In2SSe2 in Cm by LAK (remark: doubtful: it includes the strain energy of another functional's geometry) => formation energy from the elements -0.77 eV per atom
CsAlSe3 in Cc by PBEsol => volume per atom 32.1 A^3/atom
PtTiSi in P-62m by HSE06 (remark: doubtful: it includes the strain energy of another functional's geometry) => structural energy difference relative to the F-43m form 29.37 meV per atom
GaIn2PSb2 in P-4m2 by HSE06 => calculated E_gap 0.36 eV